Ti4Re2OsPd in P4/mmm, (102) face by r2SCAN -> surface energy per unit area 2.97 J/m2
PbLaS in P4/nmm, (103) surface by r²SCAN+rVV10 (remark: perhaps lowered by a distortion) -> surface energy per unit area 0.71 J/m2
ZnO2 in Pnnm, (110) face by r2SCAN (remark: may be polar) -> surface energy per unit area 1.11 J/m2
Rb3CrSe4 in Pnma, (110) face by r²SCAN+rVV10 (remark: perhaps lowered by a distortion) -> surface energy per unit area 0.29 J/m2